Simulation summary

Calculations on K₂Ce₂PuS₆ (space group C2/m) with r2SCAN+rVV10 yield a mean Bader basin volume (K) of 22.1 Å³, a mean Bader basin volume (Ce) of 19.5 Å³, a mean Bader basin volume (Pu) of 20.4 Å³ and a mean Bader basin volume (S) of 35.0 Å³.
With r2SCAN, we obtain for YIr₂Ga₅ (space group Immm) a mean Bader basin volume (Y) of 16.3 Å³, a mean Bader basin volume (Ir) of 23.6 Å³ and a mean Bader basin volume (Ga) of 15.4 Å³.
Calculations on La₃Y₂ScTe₆ (space group C2/m) with r2SCAN+rVV10 yield a mean Bader basin volume (La) of 24.9 Å³, a mean Bader basin volume (Y) of 17.1 Å³, a mean Bader basin volume (Sc) of 13.1 Å³ and a mean Bader basin volume (Te) of 40.8 Å³.
With r2SCAN, we obtain for Ni₅SnSb (space group P4/mmm) a mean Bader basin volume (Ni) of 12.5 Å³, a mean Bader basin volume (Sn) of 14.9 Å³ and a mean Bader basin volume (Sb) of 20.0 Å³.
With r2SCAN, we obtain for BaMg₄In (space group Cmcm) a mean Bader basin volume (Ba) of 31.3 Å³, a mean Bader basin volume (Mg) of 22.0 Å³ and a mean Bader basin volume (In) of 54.9 Å³.
With r2SCAN, we obtain for Cu₅GaSi (space group Cmcm) a mean Bader basin volume (Cu) of 12.1 Å³, a mean Bader basin volume (Ga) of 13.5 Å³ and a mean Bader basin volume (Si) of 13.4 Å³.
Calculations on Sc₄Ag (space group I4/mmm) with r2SCAN yield a mean Bader basin volume (Sc) of 19.9 Å³ and a mean Bader basin volume (Ag) of 29.7 Å³.
Calculations on BaFePuO₆ (space group P-31c) with r2SCAN+U yield a mean Bader basin volume (Ba) of 26.1 Å³, a mean Bader basin volume (Fe) of 7.8 Å³, a mean Bader basin volume (Pu) of 13.1 Å³ and a mean Bader basin volume (O) of 16.1 Å³.
Calculations on K₃Y₃USe₈ (space group R-3m) with r2SCAN+rVV10 yield a mean Bader basin volume (K) of 21.8 Å³, a mean Bader basin volume (Y) of 15.3 Å³, a mean Bader basin volume (U) of 20.8 Å³ and a mean Bader basin volume (Se) of 39.6 Å³.
Calculations on Ra₂ZnSb₂ (space group Ibam) with r2SCAN+rVV10 yield a mean Bader basin volume (Ra) of 35.6 Å³, a mean Bader basin volume (Zn) of 17.3 Å³ and a mean Bader basin volume (Sb) of 50.6 Å³.
With r2SCAN, we obtain for PrHo₃S₆ (space group P2₁/m) a mean Bader basin volume (Pr) of 19.4 Å³, a mean Bader basin volume (Ho) of 15.3 Å³ and a mean Bader basin volume (S) of 28.4 Å³.
Calculations on LaGd₂Mg₃Pd₂Au (space group Amm2) with r2SCAN yield a mean Bader basin volume (La) of 24.1 Å³, a mean Bader basin volume (Gd) of 20.5 Å³, a mean Bader basin volume (Mg) of 8.6 Å³, a mean Bader basin volume (Pd) of 36.1 Å³ and a mean Bader basin volume (Au) of 43.7 Å³.
Calculations on Ta₄RhPt₃ (space group C2/m) with r2SCAN yield a mean Bader basin volume (Ta) of 13.5 Å³, a mean Bader basin volume (Rh) of 16.7 Å³ and a mean Bader basin volume (Pt) of 19.0 Å³.
With r2SCAN, we obtain for Na2RaSi2O6 (space group P21) a mean Bader basin volume (Na) of 8.8 Å³, a mean Bader basin volume (Ra) of 29.0 Å³, a mean Bader basin volume (Si) of 2.8 Å³ and a mean Bader basin volume (O) of 17.9 Å³.
With r2SCAN, we obtain for Ta₂V₃Sn (space group P6₃/mmc) a mean Bader basin volume (Ta) of 18.1 Å³, a mean Bader basin volume (V) of 13.0 Å³ and a mean Bader basin volume (Sn) of 20.8 Å³.
With r2SCAN, we obtain for Y₂PtGa₂ (space group C2/m) a mean Bader basin volume (Y) of 16.4 Å³, a mean Bader basin volume (Pt) of 27.7 Å³ and a mean Bader basin volume (Ga) of 23.1 Å³.
With r2SCAN, we obtain for Zr4AuC2 (space group Cmcm) a mean Bader basin volume (Zr) of 14.3 Å³, a mean Bader basin volume (Au) of 28.8 Å³ and a mean Bader basin volume (C) of 15.8 Å³.
Calculations on CaNi₂Ga₂ (space group P4/nmm) with r2SCAN yield a mean Bader basin volume (Ca) of 13.3 Å³, a mean Bader basin volume (Ni) of 17.0 Å³ and a mean Bader basin volume (Ga) of 17.4 Å³.
With r2SCAN+rVV10, we obtain for GeP₂S₆ (space group R3) a mean Bader basin volume (Ge) of 11.8 Å³, a mean Bader basin volume (P) of 11.2 Å³ and a mean Bader basin volume (S) of 26.2 Å³.
With r2SCAN, we obtain for CuInAl₄Se₈ (space group C2) a mean Bader basin volume (Cu) of 15.7 Å³, a mean Bader basin volume (In) of 20.4 Å³, a mean Bader basin volume (Al) of 6.4 Å³ and a mean Bader basin volume (Se) of 35.6 Å³.
Calculations on Cs₂Hg₂NpSe₅ (space group P2/c) with r2SCAN+rVV10 yield a mean Bader basin volume (Cs) of 38.6 Å³, a mean Bader basin volume (Hg) of 26.0 Å³, a mean Bader basin volume (Np) of 20.5 Å³ and a mean Bader basin volume (Se) of 35.7 Å³.
Calculations on BaAg₂HfS₄ (space group I222) with r2SCAN+rVV10 yield a mean Bader basin volume (Ag) of 21.0 Å³, a mean Bader basin volume (Ba) of 26.9 Å³, a mean Bader basin volume (Hf) of 14.2 Å³ and a mean Bader basin volume (S) of 28.5 Å³.
Calculations on MgPtCuAu (space group Pmmm) with r2SCAN yield a mean Bader basin volume (Mg) of 5.1 Å³, a mean Bader basin volume (Pt) of 21.4 Å³, a mean Bader basin volume (Cu) of 12.3 Å³ and a mean Bader basin volume (Au) of 20.7 Å³.
Calculations on Zr₃PdPt₂In₂Ga (space group Amm2) with r2SCAN yield a mean Bader basin volume (Zr) of 14.3 Å³, a mean Bader basin volume (Pd) of 20.4 Å³, a mean Bader basin volume (Pt) of 25.6 Å³, a mean Bader basin volume (In) of 19.7 Å³ and a mean Bader basin volume (Ga) of 15.6 Å³.
With r2SCAN, we obtain for FeCo2B (space group Pnma) a mean Bader basin volume (Fe) of 9.8 Å³, a mean Bader basin volume (Co) of 10.2 Å³ and a mean Bader basin volume (B) of 7.9 Å³.
Calculations on Ti₅TaRh₂ (space group I4/mmm) with r2SCAN yield a mean Bader basin volume (Ti) of 11.5 Å³, a mean Bader basin volume (Ta) of 22.1 Å³ and a mean Bader basin volume (Rh) of 23.2 Å³.
Calculations on MgPtAgZn (space group F-43m) with r2SCAN yield a mean Bader basin volume (Mg) of 5.3 Å³, a mean Bader basin volume (Pt) of 25.3 Å³, a mean Bader basin volume (Ag) of 19.0 Å³ and a mean Bader basin volume (Zn) of 12.5 Å³.
Calculations on Mg₄Pt₂AlGe (space group P-6m2) with r2SCAN yield a mean Bader basin volume (Mg) of 6.4 Å³, a mean Bader basin volume (Pt) of 41.4 Å³, a mean Bader basin volume (Al) of 10.6 Å³ and a mean Bader basin volume (Ge) of 22.1 Å³.
With r2SCAN+U+rVV10, we obtain for RbMgMoCl₆ (space group P312) a mean Bader basin volume (Rb) of 28.3 Å³, a mean Bader basin volume (Mg) of 5.5 Å³, a mean Bader basin volume (Mo) of 14.1 Å³ and a mean Bader basin volume (Cl) of 31.6 Å³.
With r2SCAN, we obtain for Mo2CrSi (space group P42/mmc) a mean Bader basin volume (Mo) of 14.7 Å³, a mean Bader basin volume (Cr) of 11.3 Å³ and a mean Bader basin volume (Si) of 15.0 Å³.
Calculations on Na₁₀O₃Cl₄ (space group I4/mmm) with r2SCAN yield a mean Bader basin volume (Na) of 9.6 Å³, a mean Bader basin volume (O) of 21.1 Å³ and a mean Bader basin volume (Cl) of 39.2 Å³.
With r2SCAN, we obtain for CoNiIrGa (space group F-43m) a mean Bader basin volume (Co) of 10.9 Å³, a mean Bader basin volume (Ni) of 10.3 Å³, a mean Bader basin volume (Ir) of 18.2 Å³ and a mean Bader basin volume (Ga) of 10.5 Å³.